Crystal	Symmetry	Theory	Result	expt.
Cr6Pt	I4/mmm, tetragonal	r²SCAN	density 8.86 g/cm³; energy above competing phases 100 meV/atom; cohesive energy 3.84 eV/atom; states at Fermi level 0.46 per eV per atom	-
Bi3InIr4O14	R-3m, rhombohedral	r²SCAN	density 10.74 g/cm³; energy above competing phases -5 meV/atom; cohesive energy 4.70 eV/atom; states at Fermi level 0.40 per eV per atom	-
GaMoO4	I41md, tetragonal	r2SCAN+U	density 5.99 g/cm³; energy above competing phases 20 meV/atom	-
PtTiF4	Cmcm, orthorhombic	r2SCAN+U	density 6.71 g/cm³; energy above competing phases 90 meV/atom; states at Fermi level 0.34 per eV per atom	-
In2SnO5	Pnma, orthorhombic	r2SCAN+rVV10	density 7.13 g/cm³; energy above competing phases 74 meV/atom; cohesive energy 4.73 eV/atom	-
CuTa2Se4	F-43m, cubic	r2SCAN+rVV10	density 8.42 g/cm³; cohesive energy 5.19 eV/atom; states at Fermi level 0.223 per eV per atom	-
FeScAlCrTe6	Cm, monoclinic	r2SCAN+rVV10	density 5.43 g/cm³; energy above competing phases 105 meV/atom; cohesive energy 3.69 eV/atom	-
Ru3As2	P2/m	r2SCAN+rVV10	density 9.90 g/cm³; energy above competing phases 85 meV/atom; cohesive energy 5.44 eV/atom; states at Fermi level 0.41 per eV per atom	-
β-manganese dioxide	P42/mnm, tetragonal	r²SCAN	density 5.25 g/cm³; cohesive energy 4.98 eV/atom	density 5.03 g/cm³ (pyrolusite, 298 K), cohesive energy 4.4716 eV per atom (tetragonal, 0 K)
Mn3In2Ga2Al2Te12	Pmm2, orthorhombic	r2SCAN+rVV10	density 5.16 g/cm³; energy above competing phases 33 meV/atom; cohesive energy 3.28 eV/atom	-
LaTiAg6	P3m1	r²SCAN	density 8.71 g/cm³; energy above competing phases 49 meV/atom; cohesive energy 3.34 eV/atom; states at Fermi level 0.49 per eV per atom	-
NiPtGeO5	Cc, monoclinic	r2SCAN+U	density 8.22 g/cm³; energy above competing phases 96 meV/atom	-
InTa2N2	Cmc21, orthorhombic	r²SCAN	density 11.82 g/cm³; energy above competing phases 43 meV/atom; cohesive energy 6.62 eV/atom; states at Fermi level 0.16 per eV per atom	-
sulfur	R-3, rhombohedral	rev-vdW-DF2	density 2.09 g/cm³; energy above competing phases 15 meV/atom	S (native sulfur, orthorhombic, Fddd): density 2.1 g/cm³ (specific gravity)
GeMo2N4	Pnnm	r²SCAN	density 7.27 g/cm³; energy above competing phases 101 meV/atom; cohesive energy 5.23 eV/atom; states at Fermi level 0.04 per eV per atom	-
Nb2MoO7	P1, triclinic	r2SCAN+rVV10	density 5.59 g/cm³; energy above competing phases 53 meV/atom; cohesive energy 6.60 eV/atom; states at Fermi level 0.09 per eV per atom	-
ZnCr4N3	Cmcm, orthorhombic	r²SCAN	density 6.32 g/cm³; cohesive energy 4.34 eV/atom; states at Fermi level 0.255 per eV per atom	-
PmUSn3	Pmma, orthorhombic	r²SCAN	density 8.86 g/cm³; energy above competing phases 3 meV/atom; states at Fermi level 0.62 per eV per atom	-
MoPdAg2	P-1	r²SCAN	density 10.75 g/cm³; energy above competing phases 35 meV/atom; cohesive energy 3.89 eV/atom; states at Fermi level 0.39 per eV per atom	-
SrFeAsO	P21/m, monoclinic	r²SCAN	density 5.42 g/cm³; energy above competing phases 66 meV/atom; cohesive energy 4.53 eV/atom; states at Fermi level 0.16 per eV per atom	-
ordered AlTe0.5S2.5	R-3m, rhombohedral	r2SCAN+rVV10	density 3.42 g/cm³; energy above competing phases 121 meV/atom; cohesive energy 3.84 eV/atom	-
Ti3Sn	Pm-3n, cubic	r²SCAN	density 5.95 g/cm³; energy above competing phases -48 meV/atom; cohesive energy 4.67 eV/atom; states at Fermi level 0.61 per eV per atom	Ti3Sn (P63/mmc): density 6 g/cm³
Cu2Hg2SiSe5	C2, monoclinic	r2SCAN+rVV10	density 6.75 g/cm³; energy above competing phases 17 meV/atom; cohesive energy 3.11 eV/atom	-
lithium nitrate	P6322, hexagonal	r²SCAN	density 2.26 g/cm³; energy above competing phases 55 meV/atom; cohesive energy 3.95 eV/atom	LiNO3 (R-3c): density 2.38 g/cm³ (given as specific gravity)
BaZr4Si2	P-1, triclinic	r²SCAN	density 5.07 g/cm³; energy above competing phases 60 meV/atom; cohesive energy 5.53 eV/atom; states at Fermi level 0.53 per eV per atom	-
CaBi2TeSe3	P2/m, monoclinic	r²SCAN	density 6.31 g/cm³; energy above competing phases 20 meV/atom; cohesive energy 3.28 eV/atom	-
Ti6MnGe	Pmna	r²SCAN	density 5.32 g/cm³; energy above competing phases 34 meV/atom; cohesive energy 4.65 eV/atom; states at Fermi level 1.08 per eV per atom	-
Y2Cu5Bi	Cmcm, orthorhombic	r²SCAN	density 7.82 g/cm³; energy above competing phases 46 meV/atom; cohesive energy 4.13 eV/atom; states at Fermi level 0.40 per eV per atom	-
copper ferrite	Pnma, orthorhombic	r2SCAN+U	density 5.43 g/cm³	CuFe2O4 (phase not stated): density 5.42 g/cm³ (X-ray density)
Fe18O25(OH)4	C2, monoclinic	r2SCAN+U+rVV10	density 4.77 g/cm³; energy above competing phases 42 meV/atom	-
Cu2AuGe	Pmma, orthorhombic	r²SCAN	density 10.46 g/cm³; energy above competing phases 31 meV/atom	-
FeSi-type manganese monosilicide	-	r²SCAN	density 5.83 g/cm³; cohesive energy 4.28 eV/atom; states at Fermi level 0.247 per eV per atom	density 5.9 g/cm³ (given as specific gravity)